Calculated properties

Crystal & Space group & Functional & Remark & Calculated gap between filled and empty bands at the mesh's k-points, which can be wider than the band gap (0 if under 0.1 eV) [eV] \\
\hline
Ti2V4O9 & P-3c1 & DFT-r2SCAN & - & 0.52 \\
cubic FeRbCs$_2$O$_3$ & P2$_1$3 & DFT-r2SCAN & - & 0.73 \\
Ga4 Nd2 Ni1 Zn4 & P4/mmm & DFT-PBE & 4f levels left out & 0.00 \\
monoclinic NiCr$_2$Li$_3$O$_6$ & C2/m & DFT-r2SCAN & - & 0.00 \\
Ba4FeTaO8 & Cmmm & PBE+U & - & 2.28 \\
hexagonal Fe$_6$Mn$_6$Nd$_2$P$_7$ & P$\bar{6}$ & DFT-PBE & 4f levels left out & 0.00 \\
trigonal CrAgCaF$_6$ & P$\bar{3}$1c & PBE+U & - & 2.82 \\
trigonal Cr$_5$Y$_3$GeO$_{14}$ & P3 & PBE+U & - & 1.73 \\
orthorhombic TaCr$_3$CsO$_9$ & Pmn2$_1$ & PBE+U & - & 0.32 \\
monoclinic CoSr$_3$Si$_2$O$_8$ & C2/c & PBE+U & - & 2.92 \\
rhombohedral Ni$_4$VLi$_5$O$_{10}$ & R$\bar{3}$m & PBE+U & - & 0.00 \\
KPtFeF5 & Imma & DFT-r2SCAN & - & 0.87 \\
monoclinic Al$_3$Ga$_3$Ni$_{10}$ & Pm & DFT-PBE & - & 0.00 \\
cubic InCo$_6$Y$_{12}$ & Im$\bar{3}$ & DFT-PBE & - & 0.00 \\
orthorhombic VLuSi$_2$ & Cmmm & DFT-PBE & - & 0.00 \\
rhombohedral Cr$_{11}$AgO$_{17}$ & R3m & DFT-r2SCAN & - & 0.00 \\
orthorhombic CoMn$_2$In$_3$O$_9$ & Cmc2$_1$ & PBE+U & - & 0.99 \\
orthorhombic Al$_6$Cr$_6$Ho & Immm & DFT-PBE & 4f levels left out & 0.00 \\
Cs2Sb2Co2O7 & C2/m & DFT-r2SCAN & - & 0.49 \\
orthorhombic FeCr$_3$O$_6$ & Cmc2$_1$ & PBE+U & - & 1.66 \\
rhombohedral FeAg$_3$Li$_2$F$_8$ & R$\bar{3}$m & DFT-r2SCAN & - & 1.62 \\
trigonal CrTl$_2$O$_2$F & P$\bar{3}$m1 & DFT-r2SCAN & - & 0.00 \\
orthorhombic FeVCoSi$_2$ & Pbcm & DFT-PBE & - & 0.00 \\
orthorhombic Ga$_3$Co$_2$Ca & Cmcm & DFT-PBE & - & 0.00 \\